Simulation summary

Within DFT-r2SCAN, orthorhombic NiCo3Ir (space group Imm2, orthorhombic) (ε_biax = +2% in the (010) plane) is found to have a N(E) within ~0.4 eV of EF of 0.992 states/eV per atom, a largest atomic spin magnetic moment of 2.012 μ_B, a strain energy Es of 4.686 meV per atom and an average in-plane stress (tensile positive) of 3.463 GPa. Within DFT-r2SCAN, trigonal NbScN2 (space group P-3m1, trigonal) is found to have a N(E) within ~0.4 eV of EF of 0.181 states/eV per atom and a ΔE vs. P63/mmc order of 189.0 meV per atom. Within BLYP, Pd3NiAu2 (space group P4/mmm) (spins alternating (110) planes) is found to have a N(E) within ~0.4 eV of EF of 1.030 states/eV per atom and a largest atomic spin magnetic moment of 0.704 μ_B. orthorhombic Ag3Ti3Hf3Hg2Mg (space group Cmm2, orthorhombic) (+0.5% axial strain in the [010] direction) was studied in DFT-PBEsol, where its N(E) within ~0.4 eV of EF equals 0.635 states/eV per atom, its strain energy Es equals 0.051 meV per atom and its tension-positive uniaxial stress equals 0.362 GPa. MoReS2Te2 (space group Imm2) (-1.6% biaxial strain in the (001) plane) was studied in DFT-r2SCAN, where its N(E) within ~0.4 eV of EF equals 0.371 states/eV per atom, its strain energy Es equals 3.680 meV per atom and its average in-plane stress (tensile positive) equals -1.722 GPa. Within HISS, rhombohedral Ni3CoMgO8 (space group R-3m, rhombohedral) (under biaxial strain of +3% in the (11-20) plane, other dimensions fixed) (remark: doubtful: the cells may differ in a second way, such as a distortion that only some of them made, so their differences needn't come from the stated change) is found to have a N(E) within ~0.4 eV of EF of 0.321 states/eV per atom, a strain energy Es of 10.45 meV per atom and an average in-plane stress (tensile positive) of 7.399 GPa. Within DFT-PBEsol, monoclinic BiPd2SbAs2 (space group P21, monoclinic) is found to have a N(E) within ~0.4 eV of EF of 0.363 states/eV per atom. Within DFT-PBEsol, monoclinic Pt3CoW2Ti2Si8 (space group C2/m, monoclinic) (P = 16 GPa) is found to have a N(E) within ~0.4 eV of EF of 0.461 states/eV per atom. Within DFT-HSE06, triclinic WCrZr10 (space group P-1, triclinic) (ε_biax = +1.6% in the (001) plane) is found to have a N(E) within ~0.4 eV of EF of 0.995 states/eV per atom. tetragonal AlIrNbLi (space group P-42m, tetragonal) (under biaxial strain of +1.6% in the (100) plane, other dimensions fixed) was studied in DFT-r2SCAN, where its N(E) within ~0.4 eV of EF equals 0.200 states/eV per atom, its strain energy Es equals 8.532 meV per atom and its average in-plane stress (tensile positive) equals 5.596 GPa. Cr5B3 (space group I4/mcm) (+1.5% biaxial strain in the (001) plane, other dimensions held) was studied in DFT-r2SCAN, where its N(E) within ~0.4 eV of EF equals 0.777 states/eV per atom, its strain energy Es equals 9.291 meV per atom and its average in-plane stress (tensile positive) equals 10.57 GPa. Within TASK, tetragonal ordered Hg0.5Zn1.5SnO3 (space group P4mm, tetragonal) is found to have a N(E) within ~0.4 eV of EF of 0.162 states/eV per atom.